At the r²SCAN+D4 level, ordered AlP$_{0.75}$As$_{0.25}$ (Amm2) shows a static relative permittivity of 9.6.